First-principles data

| Compound | Space group | System | Functional | Result |
|---|---|---|---|---|
| monoclinic MnPdS₃Se | #8 | +1.6% uniaxial strain along [010], other dimensions held | PBEsol+DMFT | largest lasting moment of a d shell in the paramagnet 3.239 μB; largest instantaneous moment of a d shell 3.468 μB |
| MnRu2Ga | R-3m | -0.75% biaxial strain in the (10-10) plane | PBEsol+DMFT | largest lasting moment of a d shell in the paramagnet 2.817 μB; largest instantaneous moment of a d shell 3.148 μB |
| monoclinic tin chromium sulfide Sn₂Cr₃S₈ | #12 | on the lattice of Sn2Cr3Se8 | PBEsol+DMFT | largest lasting moment of a d shell in the paramagnet 3.170 μB; largest instantaneous moment of a d shell 3.402 μB |
| orthorhombic BaS₃V | - | - | PBEsol+DMFT | largest lasting moment of a d shell in the paramagnet 0.698 μB; largest instantaneous moment of a d shell 1.824 μB; mass enhancement of the quasiparticles 1.672 |
| Ca2ScMoO6 | C2/m | - | PBEsol+DMFT | largest lasting moment of a d shell in the paramagnet 0.705 μB; largest instantaneous moment of a d shell 1.635 μB; mass enhancement of the quasiparticles 1.860 |
| monoclinic tin vanadium telluride SnV₂Te₄ | #12 | - | PBEsol+DMFT | largest lasting moment of a d shell in the paramagnet 0.656 μB; largest instantaneous moment of a d shell 2.042 μB; mass enhancement of the quasiparticles 1.575 |
| CrHf2NbN4 | C2/m | on the lattice of CrTi2NbN4 | PBEsol+DMFT | largest lasting moment of a d shell in the paramagnet 0.909 μB; largest instantaneous moment of a d shell 1.970 μB; mass enhancement of the quasiparticles 1.877 |
| orthorhombic molybdenum tin telluride MoSnTe₄ | #36 | - | PBEsol+DMFT | largest lasting moment of a d shell in the paramagnet 0.834 μB; largest instantaneous moment of a d shell 1.911 μB |
| monoclinic cesium titanium selenide CsTiSe₂ | #15 | -2% biaxial strain in the (100) plane | PBEsol+DMFT | largest lasting moment of a d shell in the paramagnet 0.697 μB; largest instantaneous moment of a d shell 1.571 μB; mass enhancement of the quasiparticles 2.199 |
| monoclinic Co-Ni-Pt-Al compound CoNi₂Pt₃Al₆ | #6 | - | PBEsol+DMFT | largest lasting moment of a d shell in the paramagnet 0.395 μB; largest instantaneous moment of a d shell 1.367 μB; mass enhancement of the quasiparticles 1.302 |
| Mg2Y2MnS6 | C2/m | on the lattice of Mg2Sc2MnS6 | PBEsol+DMFT | largest lasting moment of a d shell in the paramagnet 4.732 μB; largest instantaneous moment of a d shell 4.760 μB |
| orthorhombic lanthanum iron iridium silicide LaFeIrSi₂ | #22 | F222 order | PBEsol+DMFT | largest lasting moment of a d shell in the paramagnet 0.223 μB; largest instantaneous moment of a d shell 1.707 μB; mass enhancement of the quasiparticles 1.196 |
| orthorhombic Mo-Au compound Mo₃Au₅ | #65 | at 6 GPa | PBEsol+DMFT | largest lasting moment of a d shell in the paramagnet 0.544 μB; largest instantaneous moment of a d shell 1.915 μB; mass enhancement of the quasiparticles 1.276 |
| orthorhombic Ru-Rh-Co compound RuRhCo₆ | #25 | -1% biaxial strain in the (001) plane | PBEsol+DMFT | largest lasting moment of a d shell in the paramagnet 0.751 μB; largest instantaneous moment of a d shell 1.621 μB; mass enhancement of the quasiparticles 1.974 |
| monoclinic cesium chromium selenide CsCr₅Se₈ | #12 | at 1.5 GPa | PBEsol+DMFT | largest lasting moment of a d shell in the paramagnet 3.192 μB; largest instantaneous moment of a d shell 3.404 μB |
| orthorhombic Co-Cu-Al compound Co₃CuAl₄ | #47 | on the lattice of Rh3CuAl4 | PBEsol+DMFT | largest lasting moment of a d shell in the paramagnet 0.378 μB; largest instantaneous moment of a d shell 1.394 μB; mass enhancement of the quasiparticles 1.679 |